Computed values

Q: What does PBEsol give for a F interstitial defect in wurtzite BeO (P6_3mc) (charge -1)?
A: The distance from F to Be (the 3 nearest Be) is 1.59 Å, the stretching force constant between F and Be (the 3 nearest Be) is 6.1 eV/Å², the distance from F to O (the 6 nearest O) is 2.10 Å and the stretching force constant between F and O (the 6 nearest O) is 12.0 eV/Å².

Q: What does HSE06 on r2SCAN geometries give for an O atom (bonded to 2 Ga and 1 Zn at 1.82 to 1.99 Å) in amorphous phase of In-Ga-Zn-O with 2:2:1 cation stoichiometry (defect-free, quenched sample 4) (remark: such values missed their lab check; a learned potential made the glass)?
A: The quadrupole coupling C_Q of ¹⁷O is 5.34 MHz.

Q: What does HSE06 give for Si dangling bond with two Si and one O back bonds near the Si(001)/Al2O3 interface (0.6 Å into the Si from interface 1, the upper (001) face of Si against Al2O3, total charge +1, reaction: Si-H + H on an anion → bare Si + H2) (remark: one path at one site in one model; this method missed its lab check)?
A: The forward barrier is 1.23 eV.

Q: What does r2SCAN with HSE06 band edges give for F on the O site in tetragonal TiPbO3 (P4mm) (on the 1b site with 1 Ti neighbours at a mean 1.76 Å, in the growth that favours it most, with chemical potentials relative to the elements of -3.84 eV for F and -2.69 eV for O) (remark: not checked against measurements)?
A: The formation energy with Fermi level at valence band top (charge +1) is -1.44 eV and the formation energy with Fermi level in mid gap is 0.09 eV.

Q: What does r2SCAN + T-matrix and Boltzmann transport give for Al on the Zn site in GaInZnO4 (R3m) (ordered model, charge +1, no free-carrier scattering, averaged over directions) (remark: this method missed its lab check on dopants that give free carriers; the defect's scattering is probably a little low; the real, disordered material conducts heat much less well)?
A: The threshold defect concentration (lowering the lattice thermal conductivity at 300 K by 10%) is 1.1e+20 cm⁻³.

Q: What does PBE0-D3(BJ)//ωB97X-D3(BJ) give for the gas-phase protolysis Ru(EtCp)2 + HI → Ru(EtCp)I + EtCpH (EtCpH: 1-ethylcyclopentadiene) (remark: the same calculation in ωB97M-V missed its lab check on transition metals' reaction enthalpies)?
A: The reaction enthalpy at 298 K is 165.3 kJ/mol.

Task: estimate the r2SCAN with HSE06 band edges result for Ni on the Ga site in ordered Ga0.125Al0.875N (Cm) (an ordered alloy, in the growth that favours it most, with chemical potentials relative to the elements of -0.66 eV for Ni and -0.27 eV for Ga) (remark: an unsure finite-size correction; not checked against measurements).
Answer: formation energy with Fermi level at valence band top (charge -3) 16.63 eV

Task: estimate the r2SCAN result for TaInS2 (P6_3/mmc) (r2SCAN structure) (remark: without dispersion, so weakly bound layers or chains may lie too far apart).
Answer: mean Fermi velocity 5.17 ×10⁵ m/s

Task: estimate the ωB97M-V//ωB97X-D3(BJ) result for the reaction Ca(O2CH)⁺(g) → Ca⁺(g) + O2CH(g) (remark: not checked against measurements).
Answer: dissociation energy at 0 K 5.38 eV

Q: What does ωB97M-V//ωB97X-D3(BJ) give for gaseous TiCp(NMe2)3 (name: (cyclopentadienyl)tris(dimethylamido)titanium) (remark: not checked against measurements)?
A: The vertical ionization energy is 7.05 eV, the adiabatic ionization energy is 6.55 eV, the adiabatic electron affinity is 0.77 eV and the anion vertical detachment energy is 1.19 eV.

Task: estimate the PBEsol ΔSCF on r2SCAN+rVV10 geometries result for a Hf atom (in C10H18HfNO; bonded to O, N and 5 C, and to O of the surface) of the adsorbed product of the step O-Hf(C5H5)(NMe2)2* + iPrOH → O-Hf(C5H5)(NMe2)(OiPr)* + HNMe2 (earlier: HfCp(NMe2)3 binds at O-H and loses NMe2 as HNMe2) on silanol-terminated SiO2 (α-cristobalite, (101) face) with 4.9 single ≡Si–OH sites per nm² (coverage 0.61 per nm²) (remark: not checked against measurements; the product may have lower forms; less sure for a transition metal in a compound).
Answer: core-level Hf 4f7/2 binding-energy shift (relative to Hf bonded to 3 N and 5 C in gaseous HfCp(NMe2)3) 1.00 eV

Q: What does PBE0-D3(BJ) on r2SCAN+rVV10 geometries give for the reaction Si-O + H2O → Si-OH + H-O of one molecule with one Si-O bond in organosilicate glass (SiCOH) with one methyl group to each Si (modelled as Si22C22O33H66) (at one 1.63 Å bond picked as typical, with the attacked Si bonded to 3 O and 1 C, and the leaving O to 2 Si at an angle of 148° to the bond) (remark: not checked against measurements; the glass is a bond-switching model)?
A: The energy of the molecule beside the bond before it reacts (relative to the free gas and the empty glass) is -0.22 eV.

Q: What does r2SCAN + SOC + Boltzmann transport with a constant relaxation time give for C14 Ir2Mg (r2SCAN structure) (remark: the same calculation in r2SCAN missed its lab check on Hall coefficients for a constant mean free path)?
A: The ordinary weak-field Hall coefficient at 295 K (negative if electron-like) (field along a) is 0.903 ×10⁻¹⁰ m³/C, the ordinary weak-field Hall coefficient at 295 K (negative if electron-like) (field along c) is 9.04 ×10⁻¹⁰ m³/C and the ordinary weak-field Hall coefficient at 295 K (negative if electron-like) (averaged over directions) is 3.61 ×10⁻¹⁰ m³/C.

Task: estimate the r2SCAN + Boltzmann transport with a constant mean free path result for CsCl-type BeNi (r2SCAN structure) (remark: this method missed its lab check; the lattice has imaginary phonons at 295 K in one or more functionals; the mean Hall coefficient's sign depends on the scattering that is assumed).
Answer: ordinary weak-field Hall coefficient at 295 K (negative if electron-like) -0.772 ×10⁻¹⁰ m³/C

Task: estimate the r2SCAN+rVV10 result for an Al atom (in C4H10AlO; bonded to O and C, and to Ni and Si of the surface) of reacted AlMe2(OiPr) (split into C4H10AlO (on Ni and Si) and CH3 (on Si)) on bare NiSi(010), in the setting Pnma, whose b is the shortest axis (coverage 0.44 per nm²) (remark: the thin slab distorts; the surface is metastable, as it has a lower form; other products may be lower).
Answer: bond length Al-O 1.94 Å, bond length Al-C 1.97 Å, bond length Al-Ni (to the surface) 2.43 Å, bond length Al-Si (to the surface) 2.51 Å and height above the adsorbate-free surface's top heavy atom 1.5 Å

Q: What does RPBE + dilute-defect thermodynamics give for ZrAl3 (Pm-3m) (0.2 at.% excess Al) (remark: the same calculation in r2SCAN missed its lab check on diffusion in compounds)?
A: The effective activation energy at 300 °C of diffusion by the Al vacancy, formation plus migration is 1.61 eV, the effective activation energy at 300 °C of diffusion by the Zr vacancy, formation plus migration is 3.17 eV, the effective activation energy at 300 °C of diffusion by the Al antisite-vacancy pair, formation plus migration is 3.88 eV, the effective activation energy at 300 °C of diffusion by the Zr antisite-vacancy pair, formation plus migration is 3.26 eV, the effective activation energy at 300 °C of diffusion by the Al interstitial, formation plus migration is 3.10 eV and the effective activation energy at 300 °C of diffusion by the Zr interstitial, formation plus migration is 5.58 eV.

Q: What does ωB97M-V//PBE0-D3(BJ) give for the gas-phase reaction B(OEt)3 + H2S → B(OEt)2(SH) + EtOH (remark: not checked against measurements)?
A: The reaction enthalpy at 298 K is 71.8 kJ/mol, the Gibbs energy of reaction at 298 K and 1 bar is 62 kJ/mol, the Gibbs energy of reaction at 500 K and 1 bar is 55 kJ/mol and the Gibbs energy of reaction at 700 K and 1 bar is 47 kJ/mol.

Q: What does harmonic transition-state theory on r2SCAN+rVV10//rev-vdW-DF2 give for the dissociation of adsorbed Ta(NH3)Cl4 to adsorbed TaCl4 and NH3 on N-terminated ε-TaN(10-11) (remark: the same calculation in rev-vdW-DF2 missed its lab check on barriers)?
A: The log10 of the forward rate constant in s⁻¹ (200 °C) is 2.2, the log10 of the forward rate constant in s⁻¹ (300 °C) is 4.2, the log10 of the forward rate constant in s⁻¹ (400 °C) is 5.6 and the log10 of the backward rate constant in s⁻¹ (300 °C, per site at unit coverages) is -4.8.

Task: estimate the ωB97M-V//ωB97X-D3(BJ) result for the gas-phase DEA pathway of SnF2(NH2) with SnF2⁻ as the ionic fragment and NH2 as the neutral fragment (remark: not checked against measurements).
Answer: thermochemical threshold energy at 0 K -0.04 eV

Task: estimate the r2SCAN result for an O atom (bonded to 1 In, 1 Ga and 2 Zn; 2.69 Å from the defect) at an O vacancy holding two H (charge +2; as one H on metal and a hydroxyl; the missing O was bonded to 1 In, 1 Ga and 2 Zn; nearest metals Ga at 1.9 Å, Zn at 2.0 Å, Zn at 2.2 Å, In at 3.1 Å and Ga at 3.5 Å) in amorphous phase of In-Ga-Zn-O with 1:3:6 cation stoichiometry (remark: such values missed their lab check; a learned potential made the glass).
Answer: quadrupole coupling C_Q of ¹⁷O -3.01 MHz and field-gradient asymmetry η 0.65

Task: estimate the HISS result for Li on the Ga site in wurtzite GaN (net spin 1 μB at charge -1 and 0 μB at charge -2) (remark: from an extrapolated curve; such barriers missed their lab check, and real ones can be far lower).
Answer: classical capture barrier from the configuration-coordinate curves (hole capture at charge -2) 0.23 eV

Task: estimate the HSE06 ΔSCF on r2SCAN geometries result for the metal atom (of those within 4 Å) whose 1s level changes most at interstitial H (charge +1) in amorphous In-Ga mixed oxide with a molar In-to-Ga ratio of 1:1 (remark: not checked against measurements; a learned potential made the glass; without the cell's charged background, about 0.2 eV higher per unit of positive charge; some sites include a lasting rearrangement of the glass).
Answer: core-level Ga 2p binding-energy shift (relative to its element's mean in the defect-free film, mean over 6 sites where that is Ga) 0.26 eV, core-level Ga 2p binding-energy shift (relative to its element's mean in the defect-free film, lowest of 6 sites where that is Ga) -0.19 eV, core-level Ga 2p binding-energy shift (relative to its element's mean in the defect-free film, highest of 6 sites where that is Ga) 0.61 eV, core-level In 3d binding-energy shift (relative to its element's mean in the defect-free film, mean over 10 sites where that is In) 0.41 eV, core-level In 3d binding-energy shift (relative to its element's mean in the defect-free film, lowest of 10 sites where that is In) 0.00 eV and core-level In 3d binding-energy shift (relative to its element's mean in the defect-free film, highest of 10 sites where that is In) 0.78 eV

Task: estimate the PBEsol (partly with r2SCAN force constants) + Boltzmann transport (3- and 4-phonon and isotope scattering) result for wurtzite AlN (averaged over directions) (remark: only informally compared with measurements).
Answer: lattice thermal conductivity at 300 K (free paths limited by boundaries to 20 nm) 35.5 W/(m K), lattice thermal conductivity at 300 K (free paths limited by boundaries to 100 nm) 97.7 W/(m K) and lattice thermal conductivity at 300 K (free paths limited by boundaries to 1000 nm) 212 W/(m K)

Q: What does r2SCAN give for an In atom (bonded to 5 O; 3.81 Å from the defect) at an O vacancy (charge 0; the missing O was bonded to 2 In and 1 Zn; nearest metals In at 2.0 Å, Zn at 2.1 Å, In at 2.6 Å, In at 2.7 Å and Ga at 3.4 Å) in amorphous phase of In-Ga-Zn-O with 3:1:1 cation stoichiometry (remark: such values missed their lab check, which had only other elements; a learned potential made the glass; it may ionize in a larger cell; the sign means little, as η is near 1)?
A: The quadrupole coupling C_Q of ¹¹⁵In is 235 MHz and the field-gradient asymmetry η is 0.92.